formula; symmetry; functional; heat of formation [eV/atom]
MnRhP; P4/nmm, tetragonal; r2SCAN+rVV10; -0.64
Tl2CdF4; I4/mmm, tetragonal; HSEsol; -1.95
CuAu-I ordered InGaAs2; P-4m2; r2SCAN+rVV10; -0.38
FeNbBr6; P1, triclinic; r2SCAN+U; -0.96
BaHAt; Pnma, orthorhombic; r2SCAN+rVV10; -1.27
LiFeAlH6; P6322, hexagonal; r2SCAN meta-GGA; -0.22
Cs3SbS4; I-43m, cubic; r2SCAN meta-GGA; -1.07
K13Fe4O17; P-1, triclinic; r2SCAN+U; -1.45